According to SevenNet-l3i5 (machine-learned potential), Si substituting for Te (Si(Te)) (site 2 of 4) in GeBi4Te7 in P-3m1, #164 (site fraction 1/21) (remark: doubtful: it includes the strain energy of another functional's geometry) has a substitutional energy of 2.06 eV.
According to DFT-HSE06, Mg substituting for Cu (Mg(Cu)) in Cu2HgSnS2Te2 in C2, #5 (site fraction 1/8) has a substitutional energy of -0.94 eV.
According to DFT-PBEsol, Sr substituting for Ca (Sr(Ca)) in tr6-CaSi2 (site fraction 1/8) has a substitutional energy of 0.14 eV.
According to r²SCAN+rVV10, In substituting for Ga (next to 2 Ga and 1 Zn) in Y3Zn2Ga4 in C2/m (1 in 12) has a substitutional energy of 0.50 eV.
At the DFT-r2SCAN level, Rh substituting for Sn (Rh(Sn)) in kesterite Cu2ZnSnS4 (site fraction 1/4) shows a substitutional energy of 1.16 eV.
At the DFT-PBEsol level, Y substituting for Nb (Y(Nb)) in ilmenite LiNbO3 (site fraction 1/8) shows a substitutional energy of 2.82 eV.
At the DFT-HSE06 level, Nb substituting for Ta (site 2 of 2) in ZrTiTa2Si8 in Pmm2 (1 in 8) (remark: doubtful: it includes the strain energy of another functional's geometry) shows a substitutional energy of -0.43 eV.
According to DFT-r2SCAN, As substituting for P (As(P)) (4-fold site) in LaCu4P3 in P4/mmm, #123 (site fraction 1/12) has a substitutional energy of 0.23 eV.
At the vdW-DF-C09 level, Hf substituting for Sn (Hf(Sn)) in Ti3Sn in Pm-3m, #221 (site fraction 1/8) (remark: doubtful: it includes the strain energy of another functional's geometry) shows a substitutional energy of 1.35 eV.
At the rVV10 level, Ge substituting for S (Ge(S)) in 2H-NbS2 (site fraction 1/16) shows a substitutional energy of 2.14 eV.
At the r²SCAN+D3(BJ) level, As substituting for Sn in Ti2NbSn in Fm-3m (1 in 8) shows a substitutional energy of -0.35 eV.
According to PET-OMat-S (machine-learned potential), Zr substituting for Ti in TiNb2C2 in C2/c (1 in 6) has a substitutional energy of 0.23 eV.